DFT results

## rhombohedral Al₃MoSc₂ in R3̄m, no. 166
GGA-PBEsol results
lowest zone-center optical phonon frequency (negative if imaginary): 127.3 cm^-1
phonon resistivity ρph perpendicular to c at T = 300 K: 42.38 μΩ cm
300 K lattice-scattering resistivity along c: 44.73 μΩ cm
electron-phonon coupling parameter: 0.477
300 K electron mean free path: 3.602 nm

## ZnInAlSe3S in P1
DD-RSH-CAM results
computed bandgap energy: 3.06 eV